Simulation summary

Task: estimate the PBEsol result for HfTi$_{2}$VO$_{8}$ [P2, No. 3] (biaxially strained by +1.6% in the (010) plane).
Answer: magnetic moment 0.08 μ_B/atom

Q: What does PBEsol give for HfO$_{2}$ (hafnium dioxide) [Pca2$_{1}$, No. 29] (-2% [100] uniaxial strain)?
A: The lattice parameter a is 5.101 Å, the unit-cell parameter b is 5.032 Å, the lattice parameter c is 5.042 Å, the mass density is 10.80 g/cc, the average nearest-neighbour interatomic distance is 2.055 Å and the shortest center-to-vertex distance in the Hf coordination polyhedron is 2.028 Å.
As measured, unstrained HfO2 (phase not stated) has a density of 10.108 g/cm³ (X-ray diffraction).